Simulation summary

| crystal | space group | system | method | remark | result |
|---|---|---|---|---|---|
| AgAl6 | I4/mmm | (101) surface, 8.6 Å film | r2SCAN | - | near-Fermi-level density of states (DOS, window half-width ≈ 0.2 eV) 0.394 states/eV per atom |
| cubic La₂RuPd | Fm-3m, No. 225 | (110) facet, d_slab = 7.5 Å | optB88-vdW | - | near-Fermi-level density of states (DOS, window half-width ≈ 0.2 eV) 0.878 states/eV per atom |
| hexagonal Rh₃Pt | P6₃/mmc, No. 194 | (0001) facet, d_slab = 8.8 Å | PBEsol | - | near-Fermi-level density of states (DOS, window half-width ≈ 0.2 eV) 2.051 states/eV per atom |
| La3ScZn4 | P4/mmm | (110) surface, 7.4 Å film | r2SCAN | doubtful | near-Fermi-level density of states (DOS, window half-width ≈ 0.2 eV) 0.956 states/eV per atom |
| trigonal Co₂AuCuSn₄ | P-3m1, No. 164 | - | optB88-vdW | - | near-Fermi-level density of states (DOS, window half-width ≈ 0.2 eV) 0.612 states/eV per atom |
| orthorhombic AgCu₅ | Amm2, No. 38 | (110) facet, d_slab = 6.7 Å | r2SCAN | - | near-Fermi-level density of states (DOS, window half-width ≈ 0.2 eV) 0.314 states/eV per atom |
| TiTaMnIr | - | (110) thin film, thickness of about 9 Å, with substitution of the outermost Ir by Co | SCAN+rVV10 | doubtful | near-Fermi-level density of states (DOS, window half-width ≈ 0.2 eV) 0.614 states/eV per atom; near-E_F spin polarization -47.13 %; largest atomic spin magnetic moment 2.551 Bohr magnetons |
| rhombohedral PdNi₇ | R-3m, No. 166 | (11-20) facet, d_slab = 5.0 Å | r2SCAN | - | near-Fermi-level density of states (DOS, window half-width ≈ 0.2 eV) 0.949 states/eV per atom; near-E_F spin polarization -66.86 %; largest atomic spin magnetic moment 1.024 Bohr magnetons |
| La4SbSe2S | Imma | (110) surface, 12.2 Å film | r2SCAN | - | near-Fermi-level density of states (DOS, window half-width ≈ 0.2 eV) 0.543 states/eV per atom |
| NiCu₂Al₂ | - | (010) thin film, t_film ≈ 7 Å, surface ∥ parent {001}_tet, Sn replacing the outermost Al | HSE06 | doubtful | near-Fermi-level density of states (DOS, window half-width ≈ 0.2 eV) 0.319 states/eV per atom |
| tetragonal Y₅CuGa₄ | P4/mmm, No. 123 | (110) facet, d_slab = 7.4 Å | HSE06 | - | near-Fermi-level density of states (DOS, window half-width ≈ 0.2 eV) 0.697 states/eV per atom |
| Ir4Rh5 | I4/mmm | (100) surface, 8.1 Å film | PBEsol | - | near-Fermi-level density of states (DOS, window half-width ≈ 0.2 eV) 1.370 states/eV per atom |
| hexagonal BaPdP | P-6m2, No. 187 | - | r2SCAN | - | near-Fermi-level density of states (DOS, window half-width ≈ 0.2 eV) 0.482 states/eV per atom; average v_F 5.408 10⁵ m/s |
| monoclinic AuAsTe | C2/m, No. 12 | - | LDA | - | near-Fermi-level density of states (DOS, window half-width ≈ 0.2 eV) 0.306 states/eV per atom |
| hexagonal CaIn₂ | P6₃/mmc, No. 194 | (11-20) facet, d_slab = 7.3 Å | r2SCAN | doubtful: the cells may differ in a second way, such as a distortion that only some of them made, so their differences needn't come from the stated change | near-Fermi-level density of states (DOS, window half-width ≈ 0.2 eV) 0.476 states/eV per atom |
| orthorhombic CoGa₂ | Fddd, No. 70 | (010) facet, d_slab = 4.3 Å | r2SCAN | - | near-Fermi-level density of states (DOS, window half-width ≈ 0.2 eV) 0.692 states/eV per atom |
| tetragonal V₃Cr₅ | P4/mmm, No. 123 | (110) facet, d_slab = 10.1 Å | HISS | - | near-Fermi-level density of states (DOS, window half-width ≈ 0.2 eV) 0.541 states/eV per atom |
| orthorhombic Ag₂CuAl₄ | Imm2, No. 44 | (010) facet, d_slab = 5.8 Å | HSE06 | doubtful: the cell's symmetry or starting geometry may have kept it from a lower structure | near-Fermi-level density of states (DOS, window half-width ≈ 0.2 eV) 0.312 states/eV per atom |
| tetragonal Zr₂Co₂Sn | P4/mbm, No. 127 | - | PBEsol | - | near-Fermi-level density of states (DOS, window half-width ≈ 0.2 eV) 0.807 states/eV per atom; Voigt–Reuss–Hill shear modulus 59.46 GPa; aggregate Young's modulus Y (VRH) 158.2 GPa; c11 226.9 GPa; c12 115.5 GPa; c13 126.2 GPa |
| half-Heusler MgCuSb | F-43m | (110) surface, 6.5 Å film | PBEsol | - | near-Fermi-level density of states (DOS, window half-width ≈ 0.2 eV) 0.326 states/eV per atom |
| hexagonal Sc₂S | P6₃/mmc, No. 194 | (10-10) facet, d_slab = 11.9 Å | r2SCAN | - | near-Fermi-level density of states (DOS, window half-width ≈ 0.2 eV) 1.223 states/eV per atom |
| orthorhombic Pd₆CuAl₂ | Fmmm, No. 69 | (100) facet, d_slab = 4.0 Å | PBEsol | doubtful | near-Fermi-level density of states (DOS, window half-width ≈ 0.2 eV) 0.534 states/eV per atom |
| NiSn | P6/mmm | (10-10) surface, 10.6 Å film | PBEsol | - | near-Fermi-level density of states (DOS, window half-width ≈ 0.2 eV) 0.652 states/eV per atom |
| WVS4 | Pmma | sheet, 2 layers | rev-vdW-DF2 | - | near-Fermi-level density of states (DOS, window half-width ≈ 0.2 eV) 0.536 states/eV per atom |